Calculated properties

formula	system	functional	remark	result
4H-SiC(0001), with one OH on each top Si atom	band of the torsion of OH bonded to Si (mixed with the motion of the slab's own bonds; 7 modes per cell), 1.0 nm² cell	rev-vdW-DF2	not checked against measurements; an idealized termination; less sure, as it couples to atoms that were held	out-of-plane IR intensity per cell 0.0 km/mol
bare Mo(110)	MoCl5 adsorbed on a full inhibitor layer of C6H6 (bound by C6H6 → C6H5* + ½ H2; 2.6 per nm²), less one molecule per cell,, 1.54 nm² cell	rev-vdW-DF2//r²SCAN+rVV10	not checked against measurements; its electronic state is in doubt	molecular E_ads, negative for exothermic adsorption -6.01 eV
amorphous HfO2 with a surface fluorine density of 6.7 nm⁻²	surface Hf atom (bonded to 4 O and 2 F; 3.4 Å below the surface's top heavy atom)	PBEsol ΔSCF on r²SCAN+rVV10 geometries	its lab check passed, but had no case like this; one small patch, and a learned potential made the glass; the surface is metastable, as it has a lower form; less sure for a transition metal in a compound	Hf 4f7/2 core-level shift with respect to the substrate line 0.83 eV
CH3C(CH2)(O)C(CH2)CH2* → CH3C(CH2)(O)C(CH)CH2* + H* on Ru(10-11)	-	RPBE//rev-vdW-DF2	not checked against measurements	ΔE of reaction with adsorbates at infinite separation -0.24 eV
alpha-phase Al2O3 with a clean exposed (0001) plane	ordered monolayer of the phosphonic acid C6H6F9O3P (R-PO(OH)2 → RPO3H* + H*, R = 1H,1H,2H,2H-perfluorohexyl, H* on a surface anion), 3.41 molecules per nm², 2 per cell	BEEF-vdW on rev-vdW-DF2 geometries	not checked against measurements; protons moved, so the layer isn't quite the equation's product; includes a rearrangement of the surface	reaction energy per molecule relative to the uncoated surface and gas-phase molecules (negative = favorable) -3.78 eV
a-InGaZnO4 (low density, 4.75 g/cc)	In atom (bonded to 5 O; 3.68 Å from the defect) at an O vacancy (charge 0; the missing O was bonded to 3 In; nearest metals In at 1.7 Å, In at 1.9 Å, In at 2.0 Å, Zn at 3.1 Å and Zn at 3.4 Å)	DFT-r2SCAN	not checked against measurements; a learned potential made the glass; with the core hole its sign may differ	In 1s XPS binding energy shift (initial-state approximation) referenced to the mean of all In sites in the defect-free film 0.08 eV; initial-state In 1s core-level binding energy shift relative to the same atom in the defect-free structure 0.16 eV
densified amorphous SiO2	one Ar atom	r²SCAN on r²SCAN+rVV10 geometries	not checked against measurements; the glass is a bond-switching model	E_sol (most stable site, vs. free gas, < 0 if bound, median of 5 cells) 0.29 eV
Sr3Ti2O7 in the Ruddlesden-Popper structure	(001) film at +2% biaxial strain, space group Cmc21, the ideal Ruddlesden-Popper cell's axes a ≤ b	DFT-PBEsol	not checked against measurements; functionals give different space groups; the cell is polar, so this may be a frozen ferroelectric's response	ionic dipole moment per unit volume from formal charges 15.8 μC/cm2
a-Si3N4 slab terminated by NH2 (4.3 nm⁻²) and NH (4.3 nm⁻²)	reaction [C4H7O2]* + MoO2Cl2 → Cl* + [C4H7O2]MoO2Cl at a full inhibitor layer of butanoic acid (bound by nPrCOOH + NH2* → C4H7O2* + NH3; 4.3 per nm²), less one molecule per cell,, 1.16 nm² cell, gas at 10 Pa	transition-state theory on rev-vdW-DF2//r²SCAN+rVV10	not checked against measurements; an unconfirmed saddle; its edge-sharing tetrahedra may be unusually reactive; one patch of a glass that a learned potential made; the slab has a lower form; with estimated vibrations	log10 of the forward rate constant from the adsorbed state (s⁻¹) at 400 °C 0.8
amorphous Ga2O3	defect-free, quenched sample 1	r²SCAN ΔSCF	such values missed their lab check; a learned potential made the glass	change in the site-averaged binding-energy spacing ΔE_B(O 1s − Ga 2p) on going from crystalline β-Ga2O3 to the sample -0.08 eV
an interstitial N2 molecule in amorphous In-Ga-Zn oxide (In:Ga:Zn = 1:4:1)	Fermi level at the conduction band minimum, against N2 gas	HISS	a learned potential made the glass; not checked against measurements; without dispersion	site-to-site standard deviation of the formation energy E_f in the 0 charge state (sites beside voids) 0.52 eV
CH2NH(ads) → CH2N(ads) + H(ads) on Al-terminated θ-phase CuAl2(001)	-	r²SCAN+rVV10//rev-vdW-DF2	the same calculation in rev-vdW-DF2 missed its lab check	E_a from the adsorbed reactant 1.61 eV; transition-state energy relative to the gas-phase reactant -1.24 eV
aluminum (111) surface, bare before adsorption, with 29.0 × 10¹⁴ O atoms/cm² adsorbed	removal of one surface atom as Al(g), 0.83 nm² cell	r²SCAN+rVV10	not checked against measurements; a rebuilt layer, which a real surface needn't reach; an upper bound	removal energy at the easiest site found, with any ligands taken from the surface 3.87 eV
gaseous InMe	-	ωB97M-V//PBE0-D3(BJ)	-	spin multiplicity of the lowest-energy spin state 1
cluster of 6 In atoms on the bare ZrN(100) surface	lowest form found, unreacted with the surface	r²SCAN+rVV10	this method missed its lab check	energy gain per atom on clustering of isolated adatoms (positive if clustering is favourable) 0.27 eV; cluster binding energy per atom with respect to atoms in vacuum (> 0 if bound) 2.87 eV; reaction energy for dissociation into adsorbed fragments of 4 and 2 atoms -0.20 eV; reaction energy for dissociation into adsorbed fragments of 3 and 3 atoms 0.16 eV
bilayer 1T-ZrSe2 with antiparallel AbC–CbA stacking order	under a vertical pressure of 8 GPa, sites lettered from the bottom, anions in capitals	r²SCAN+rVV10	not checked against measurements	H − H(AbC AcB) 354.13 meV per unit cell; interlayer distance between facing atomic planes 3.050 Å